{"compound": "4-atom Ru cluster on β-Si3N4(10-10) with 4.5 NH2 and 4.5 NH per nm²", "system": "most favorable adsorption geometry found, cluster unreacted with the surface", "method": "HSE06+D3(BJ)//r2SCAN+rVV10", "remark": "the same calculation in r2SCAN+rVV10 missed its lab check; may include a change of the surface itself", "binding energy per atom relative to free atoms (positive = bound) [eV]": 3.05, "energy to split into supported clusters of 2 and 2 atoms [eV]": 3.03}
{"compound": "Rh_4 on clean monoclinic HfO2(-111)", "system": "most favorable adsorption geometry found, cluster unreacted with the surface", "method": "HSE06+D3(BJ)//r2SCAN+rVV10", "remark": "the same calculation in r2SCAN+rVV10 missed its lab check", "binding energy per atom relative to free atoms (positive = bound) [eV]": 3.17, "energy to split into supported clusters of 2 and 2 atoms [eV]": 0.89}
{"compound": "a 5-atom Pt cluster on Si(111), with one CH3 on each top Si atom", "system": "lowest form found, unreacted with the surface", "method": "rev-vdW-DF2", "remark": "the same calculation in r2SCAN+rVV10 missed its lab check; a larger cell may hold a lower, longer shape; rests on an intact structure that is metastable against reacting with the surface; the program warned about an electronic state", "binding energy per atom relative to free atoms (positive = bound) [eV]": 3.37}
{"compound": "adsorbed platinum cluster of 5 atoms on graphene", "system": "most favorable adsorption geometry found, cluster unreacted with the surface", "method": "rev-vdW-DF2", "remark": "the same calculation in r2SCAN+rVV10 missed its lab check; the program warned about an electronic state", "binding energy per atom relative to free atoms (positive = bound) [eV]": 3.52}
{"compound": "2-atom Sn cluster on α-cristobalite SiO2(101) at 4.9 F nm⁻²", "system": "most favorable adsorption geometry found, cluster unreacted with the surface", "method": "PBEsol", "remark": "the same calculation in r2SCAN+rVV10 missed its lab check; the program warned about an electronic state", "binding energy per atom relative to free atoms (positive = bound) [eV]": 1.47}
{"compound": "a 2-atom Pt cluster on bare Ge(100), with buckled dimers (p(2×2))", "system": "lowest form found, including any reaction with the surface", "method": "HSE06+D3(BJ)//r2SCAN+rVV10", "remark": "the same calculation in r2SCAN+rVV10 missed its lab check; may include a change of the surface itself; it reacts with the surface, and a lower structure may well be missing; the program warned about an electronic state", "binding energy per atom relative to free atoms (positive = bound) [eV]": 5.32}
{"compound": "a 4-atom Pt cluster on bare β-Mo2N(001)", "system": "lowest form found, unreacted with the surface", "method": "PBEsol", "remark": "the same calculation in r2SCAN+rVV10 missed its lab check; a much lower form may have been missed; the program warned about an electronic state", "binding energy per atom relative to free atoms (positive = bound) [eV]": 6.29}
{"compound": "a 2-atom Pt cluster on bare AlN(10-10)", "system": "lowest form found, unreacted with the surface", "method": "PBEsol", "remark": "the same calculation in r2SCAN+rVV10 missed its lab check; the program warned about an electronic state", "binding energy per atom relative to free atoms (positive = bound) [eV]": 4.74}
{"compound": "Mn5 cluster adsorbed on the bare (100) surface of distorted cubic TaN", "system": "most favorable adsorption geometry found, cluster unreacted with the surface", "method": "r2SCAN+rVV10", "remark": "this method missed its lab check; the slab's magnetism may be an artefact; a soft, vacancy-free slab, unlike the real crystal", "binding energy per atom relative to free atoms (positive = bound) [eV]": 2.80}
{"compound": "a 4-atom Al cluster on monolayer WS2", "system": "lowest form found, unreacted with the surface", "method": "r2SCAN+rVV10 in VASP", "remark": "this method missed its lab check", "binding energy per atom relative to free atoms (positive = bound) [eV]": 2.06}
{"compound": "4-atom Pt nanocluster on the clean (10-10) face of wurtzite-type ZnO", "system": "most favorable adsorption geometry found, cluster unreacted with the surface", "method": "rev-vdW-DF2", "remark": "the same calculation in r2SCAN+rVV10 missed its lab check; rests on an intact structure that is metastable against reacting with the surface; the program warned about an electronic state; the flat form isn't level", "binding energy per atom relative to free atoms (positive = bound) [eV]": 4.19}
{"compound": "Ni6 cluster on defective freestanding 1L-MoS2, with 1 of every 16 top-face S atoms missing", "system": "most favorable adsorption geometry found, cluster unreacted with the surface", "method": "HSE06+D3(BJ)//r2SCAN+rVV10", "remark": "the same calculation in r2SCAN+rVV10 missed its lab check; the program warned about an electronic state", "binding energy per atom relative to free atoms (positive = bound) [eV]": 2.89}
{"compound": "Pt cluster with 2 atoms on Ru(0001)", "system": "most favorable adsorption geometry found, cluster unreacted with the surface", "method": "PBEsol", "remark": "the same calculation in r2SCAN+rVV10 missed its lab check; the program warned about an electronic state", "binding energy per atom relative to free atoms (positive = bound) [eV]": 5.98}
{"compound": "Pt_2 cluster on the clean MgO(100) surface", "system": "most favorable adsorption geometry found, cluster unreacted with the surface", "method": "rev-vdW-DF2", "remark": "the same calculation in r2SCAN+rVV10 missed its lab check; the program warned about an electronic state", "binding energy per atom relative to free atoms (positive = bound) [eV]": 3.07}
{"compound": "6-atom Au nanocluster on a single-layer 1T-HfS2 nanosheet", "system": "most favorable adsorption geometry found, cluster unreacted with the surface", "method": "HSE06+D3(BJ)//r2SCAN+rVV10", "remark": "the same calculation in r2SCAN+rVV10 missed its lab check; the flat form isn't level", "binding energy per atom relative to free atoms (positive = bound) [eV]": 2.31, "energy to split into supported clusters of 4 and 2 atoms [eV]": 1.66}
{"compound": "a 2-atom Pt cluster on Ag(111)", "system": "lowest form found, unreacted with the surface", "method": "PBEsol", "remark": "the same calculation in r2SCAN+rVV10 missed its lab check; the program warned about an electronic state", "binding energy per atom relative to free atoms (positive = bound) [eV]": 4.61}
{"compound": "Pt cluster with 5 atoms on W(110)", "system": "most favorable adsorption geometry found, cluster unreacted with the surface", "method": "PBEsol", "remark": "the same calculation in r2SCAN+rVV10 missed its lab check; the program warned about an electronic state", "binding energy per atom relative to free atoms (positive = bound) [eV]": 7.29}
{"compound": "a 4-atom Pt cluster on bare TiN(111), ending in Ti", "system": "lowest form found, unreacted with the surface", "method": "PBEsol", "remark": "the same calculation in r2SCAN+rVV10 missed its lab check; includes a change of the slab's own moment; a larger cell may hold a lower, longer shape; the program warned about an electronic state; the slab's magnetism may be an artefact", "binding energy per atom relative to free atoms (positive = bound) [eV]": 7.52}